{"formula": "SnAl3KP4", "sg": "P3m1", "xc": "r2SCAN+rVV10", "largest eigenvalue of κ_lat (r2SCAN, phonon BTE, T = 300 K) [W/(m K)]": 15.26}
{"formula": "NF7C", "sg": "Pc", "xc": "the Bethe-Salpeter equation for an X-ray absorption spectrum (on r2SCAN's bands)", "N K-edge XANES first-peak cross section (BSE) [Mb]": 24.47}
{"formula": "SrBa2C6F5", "sg": "P3m1", "xc": "r2SCAN, for the best-conducting or the mean polarisation", "first plasmon energy E_p (best-conducting or mean polarisation) [eV]": 2.15}
{"formula": "GeTe2", "sg": "I41/acd", "xc": "HSE06", "calculated E_g (direct) [eV]": 1.26}
{"formula": "aluminum nitride (AlN)", "sg": "P3m1", "xc": "r2SCAN", "mass per unit volume [g cm⁻³]": 3.27, "decomposition energy ΔE_d (compound minus competing phases) [meV/atom]": 14, "cohesive energy per atom [eV per atom]": 5.82, "lab value": "AlN (wurtzite, P63mc): density = 3.3 g/cm³ (298 K), cohesive energy = 5.8 eV per atom"}
{"formula": "Bi4SnAs3", "sg": "R3m", "case": "(20-25) facet", "xc": "r2SCAN", "γ_surf [J/m²]": 0.3}
{"formula": "CaGa2O4", "sg": "Fd-3m", "xc": "HSE06", "calculated E_g (direct) [eV]": 4.59, "bandgap calculated with spin–orbit coupling (SOC) [eV]": 4.55}
{"formula": "PdGeSe", "sg": "Pca21", "xc": "r2SCAN+rVV10", "formation energy [eV per atom]": -0.5}
{"formula": "Zr2BN", "sg": "Cmcm", "xc": "r2SCAN", "300 K resistivity of 8-nm-wide square nanowires from r2SCAN, corrected for spin-orbit interaction where applicable [μΩ·cm]": 41.4, "electron transport relaxation time τ_tr at room temperature (Drude model, r2SCAN, incl. any SOC correction) [fs]": 10.7, "phonon contribution to the resistivity at 77 K from Ziman's formula with the r2SCAN functional and any spin-orbit coupling (SOC) correction [μΩ·cm]": 2.76, "ħω_p (r2SCAN, incl. any SOC correction) [eV]": 3.79, "phonon-limited TCR at room temperature (r2SCAN, including any SOC correction) [% per K]": 0.440, "resistivity anisotropy ρ_max/ρ_min (r2SCAN, with any spin-orbit correction)": 1.46}
{"formula": "scandium aluminate (ScAlO3)", "sg": "R-3", "xc": "G0W0 from r2SCAN", "G₀W₀ valence-band complexity factor": 5.9, "G₀W₀ quasiparticle hole mass in the direction of smallest mass [mₑ]": 2.33, "G₀W₀ quasiparticle hole mass in the direction of largest mass [mₑ]": 3.54, "assured Fermi surface complexity factor for holes from G0W0": 1.2, "assured m*_DOS,h (G₀W₀) [mₑ]": 3.12}
{"formula": "AlSi3C3N", "sg": "P3m1", "case": "temperature: 300", "xc": "r2SCAN", "largest eigenvalue of κ_lat (r2SCAN, phonon BTE, T = 300 K) [W/(m K)]": 351.04, "lattice contribution to the thermal conductivity at room temperature (directional average, single isotope per element, r2SCAN + BTE) [W/(m K)]": 329.72, "four-phonon scattering rate of heat-carrying phonons normalized to their total rate at room temperature (Boltzmann equation, r2SCAN functional) [%]": 1.3, "mean free path above which phonons carry half of the heat at room temperature (Boltzmann transport, r²SCAN) [nm]": 530.2, "κ_ph,a (300 K, r2SCAN BTE) [W/(m K)]": 351.04, "phonon thermal conductivity along b at room temperature from r²SCAN Boltzmann transport calculations [W/(m K)]": 351.04}
{"formula": "Na3SbTe3", "sg": "R3c", "xc": "r2SCAN+rVV10", "calculated VBM–CBM gap [eV]": 1.5}
{"formula": "Na4Cs4Sb", "sg": "I4/m", "xc": "r2SCAN", "volume [Å3/atom]": 66}
{"formula": "Bi6PbO12", "sg": "P-1", "case": "(001) facet", "xc": "r2SCAN", "ionization potential (IP) [eV]": 4.9}
{"formula": "C8H8BNF2", "sg": "P2_1", "xc": "r2SCAN+D4", "net magnetization [μB/atom]": 0.0}
{"formula": "Ti4SiN3", "sg": "P6_3/mmc", "xc": "linear response in r2SCAN", "EPC constant λ": 0.64}
{"formula": "Mg2Ni3Cd3", "sg": "P4/mmm", "case": "spin-orbit: if heavy", "xc": "linear response in r2SCAN", "r2SCAN electron-phonon coupling constant λ including any spin-orbit correction": 0.20}
{"formula": "PdZr2Hf", "sg": "Cmcm", "xc": "PBEsol", "mass per unit volume [g cm⁻³]": 9.63, "DOS(E_F) [per eV per atom]": 0.96}
{"formula": "Na3Se4", "sg": "P-6m2", "xc": "r2SCAN+rVV10", "remark": "the magnetic order is undecided", "maximum local moment m_max [Bohr magnetons]": 0.20, "magnetization [T]": 0.00, "absolute DOS spin polarization at E_F [%]": 0.00, "energy advantage of parallel spin alignment over the best alternative arrangement [meV per magnetic atom]": -4}
{"formula": "MoZr2N2", "sg": "P4/nmm", "xc": "r2SCAN", "bulk modulus B [GPa]": 262}
{"formula": "niobium disulphide (NbS2)", "sg": "R-3m", "case": "wavelength: 633, thickness: 10", "xc": "r2SCAN", "b* component in CIE L*a*b* color space": 25, "metric chroma (C*)": 27, "solar absorption efficiency of a flat surface [%]": 55, "visible light transmittance of a film 10 nm thick [%]": 68, "width of the hyperbolic energy window [eV]": 0.31, "polarization contrast in reflectance at 633 nm [points]": 34}
{"formula": "KNbTe2", "sg": "P63/mmc", "xc": "r2SCAN+rVV10", "net magnetization [μB/atom]": 0.0}
{"formula": "Bi3NaS5", "sg": "P-1", "xc": "a learned potential, on a structure that the potential relaxed and DFT didn't", "equilibrium volume V_0 from ML force field relaxation only (no DFT relaxation) [Å3/atom]": 25.86, "MLIP formation energy (MLIP-relaxed structure, no DFT relaxation) [eV per atom]": -0.480, "ML-potential decomposition energy (negative if stable, structure relaxed by the potential and not by DFT) [meV/atom]": 37}
{"formula": "platinum ditelluride (PtTe2)", "sg": "R-3m", "xc": "r2SCAN+rVV10", "bulk modulus B [GPa]": 40}
{"formula": "AuGa5Te8", "sg": "P-42m", "case": "temperature: 600, bands: hse06, carriers: holes, doping: 19", "xc": "perturbation theory (r2SCAN)", "ε_∞ (AMSET input)": 11.2}
{"formula": "Tl2Sc5O2", "sg": "P4/mmm", "case": "(100) facet", "xc": "r2SCAN", "γ_surf [J/m²]": 1.2}
{"formula": "silver metaborate (AgBO2)", "sg": "Cc", "xc": "r2SCAN", "mass per unit volume [g cm⁻³]": 4.38, "decomposition energy ΔE_d (compound minus competing phases) [meV/atom]": 63, "cohesive energy per atom [eV per atom]": 5.31}
{"formula": "YCaH4", "sg": "P4/mmm", "xc": "r2SCAN", "mass per unit volume [g cm⁻³]": 2.99, "decomposition energy ΔE_d (compound minus competing phases) [meV/atom]": 34, "DOS(E_F) [per eV per atom]": 0.25}
{"formula": "beryllium telluride (BeTe)", "sg": "F-43m", "xc": "HSE06", "calculated E_g (direct) [eV]": 4.49, "lab value": "smallest direct gap = 4.1 eV (zinc blende, 300 K, optical reflection)"}
{"formula": "Sn3SrO4", "sg": "P-62c", "case": "(11-20) facet", "xc": "r2SCAN", "γ_surf [J/m²]": 0.5}
{"formula": "CdTl2O2", "sg": "P-3m1", "xc": "HSE06", "calculated VBM–CBM gap [eV]": 1.1}
{"formula": "Ba6V4SeS15", "sg": "R3c", "xc": "r2SCAN", "volume [Å3/atom]": 30}